First-principles data

| Compound | System | Functional | Remark | (+2/+1) charge transition level above the VBM of amorphous Al2O3 [eV] | (+1/0) charge transition level above the VBM of amorphous Al2O3 [eV] |
|---|---|---|---|---|---|
| O vacancy with 2 added H atoms near the amorphous Al2O3/amorphous SiO2 interface | in the amorphous Al2O3, 2.1 Å away from interface 1 | TASK | one site in one model; a metastable level in HSE06; the same calculation in HSE06 missed its lab check | 4.36 | 0.69 |